DFT results

[GGA-PBEsol] Gd2O3, (11-20) film, about 7 Å thick, with La for the outermost Gd: magnetic moment per atom = 1.40 Bohr magnetons per atom